DFT results

We ran r2SCAN on HSE06 geometries on the vacancy–carbon complex (v_{N}–C_{N}) in β-silicon nitride (charge +1, spin 1/2, on the N site with 3 Si at a mean 1.74 Å and the N site with 3 Si at a mean 1.74 Å, about C1 symmetry, nucleus: N with 3 Si at 1.73 to 1.75 Å, 3.09 Å from the atom with the most spin) (remark: this charge is never the stable one) and found that its ¹⁴N nuclear quadrupole coupling constant is -2.06 MHz and its local spin population from Voronoi analysis is 0.028 electrons. When a substitutional zinc impurity at the gallium site (Zn_{Ga}) in gallium(III) nitride (GaN) (charge 0, spin 1/2, about Cs symmetry, nucleus: N with 3 Ga at 1.91 to 1.93 Å and 1 Zn at 1.99 Å, 3.32 Å from the atom with the most spin, mean of 2 alike) is calculated with r2SCAN on HSE06 geometries, the ¹⁴N nuclear quadrupole coupling constant is -0.84 MHz and the local spin population from Voronoi analysis is 0.052 electrons. We ran r2SCAN on HSE06 geometries on a substitutional silicon impurity at the nitrogen site (Si_{N}) in aluminum nitride (AlN) (charge 0, spin 1/2, about C1 symmetry, nucleus: N with 4 Al at 1.87 to 1.89 Å, 3.13 Å from the atom with the most spin) and found that its ¹⁴N nuclear quadrupole coupling constant is -0.54 MHz and its local spin population from Voronoi analysis is 0.029 electrons.